DFT results

Q: What does DFT (PBEsol) give for Ge9Si (I-4)?
A: The heat of formation is 0.00 eV atom⁻¹.